Formula & System & Method & Remark & Thermochemical threshold energy at 0 K [eV] \\
\hline
dissociative electron capture by gaseous FeF(CO) to form the FeF⁻ anion and neutral CO & - & r2SCAN-D4//ωB97X-D3(BJ) & not checked against measurements & 0.46 \\
H-atom loss on electron ionization of gaseous PHF2 (products: PF2⁺ + H + 2 e⁻) & - & B2GP-PLYP-D3(BJ)//ωB97X-D3(BJ) & not checked against measurements & 11.93 \\
gas-phase dissociative ionization e⁻ + Mg(NH2)(OiPr) → Mg(OiPr)⁺ (rearranged) + NH2 + 2 e⁻ & - & PBE0-D3(BJ)//ωB97X-D3(BJ) & not checked against measurements & 10.50 \\
I⁻ formation from gaseous SI2 by electron-induced ion-pair dissociation, leaving SI⁺ & - & B2GP-PLYP-D3(BJ)//ωB97X-D3(BJ) & not checked against measurements & 7.57 \\
Cl⁻ formation from gaseous AsCl2(SH) by electron-induced ion-pair dissociation, leaving AsCl(SH)⁺ & - & B2GP-PLYP-D3(BJ)//ωB97X-D3(BJ) & not checked against measurements & 7.50 \\
gas-phase dissociative electron attachment e⁻ + GeMe2(iPr) → GeMe2⁻ + iPr & - & B2GP-PLYP-D3(BJ)//ωB97X-D3(BJ) & not checked against measurements & 1.30 \\
the gas-phase dissociative ionization e⁻ + AlH(NHMe) → AlH + NHMe⁺ (rearranged) + 2 e⁻ & - & B2GP-PLYP-D3(BJ)//ωB97X-D3(BJ) & not checked against measurements & 8.76 \\
gas-phase ion-pair formation e⁻ + IrCp(CO)(NMe3) → IrCp(CO)⁻ + NMe3⁺ + e⁻ & - & PBE0-D3(BJ)//ωB97X-D3(BJ) & not checked against measurements & 7.67 \\
H⁻ formation from gaseous SbH3 by electron-induced ion-pair dissociation, leaving SbH2⁺ & - & B2GP-PLYP-D3(BJ)//ωB97X-D3(BJ) & not checked against measurements & 10.80 \\
gas-phase dissociative ionization e⁻ + nPrCOOH → CH3CH2CH2CO + OH⁺ + 2 e⁻ & parent molecule: butyric acid & r2SCAN-D4//ωB97X-D3(BJ) & - & 17.51 \\
the gas-phase ion-pair formation e⁻ + Hf(NH2)3(NMe2) → Hf(NH2)2(NMe2)⁺ + NH2⁻ + e⁻ & - & PBE0-D3(BJ)//ωB97X-D3(BJ) & not checked against measurements & 9.46 \\
gas-phase dissociative ionization e⁻ + GeHEt2 → GeHEt + C2H5⁺ + 2 e⁻ & - & CCSD(T)//ωB97X-D3(BJ) & not checked against measurements & 10.08 \\
the gas-phase dissociative electron attachment e⁻ + RuF2(OH) → RuF2 + OH⁻ & - & PBE0-D3(BJ)//ωB97X-D3(BJ) & not checked against measurements & 0.85 \\
gas-phase dissociative electron attachment e⁻ + Mo(NtBu)2(OH)2 → Mo(NtBu)2(OH)⁻ + OH & - & B2GP-PLYP-D3(BJ)//ωB97X-D3(BJ) & not checked against measurements & 3.27 \\
the gas-phase dissociative ionization e⁻ + TaF4(SMe) → TaF3(SMe)⁺ + F + 2 e⁻ & - & ωB97M-V//ωB97X-D3(BJ) & not checked against measurements & 12.92 \\
dissociative attachment process e + CuCl(NH2) → Cl + Cu(NH2)⁻ in the gas phase & - & ωB97M-V//ωB97X-D3(BJ) & not checked against measurements; the double hybrid and the other functionals disagree & 2.87 \\